YFe2Ni [R-3m] was studied in DFT (r2SCAN), where its logarithmic volume derivative of the magnetic moment equals 0.86 and its modulus of hydrostatic compression equals 110 GPa.

Y3Fe6CoNi2 [R-3m, rhombohedral] was studied in DFT (r2SCAN), where its number of electrons in occupied 3d states per Ni atom equals 8.8 and its centre of gravity of the occupied Ni 3d states with respect to the Fermi energy equals -2.27 eV.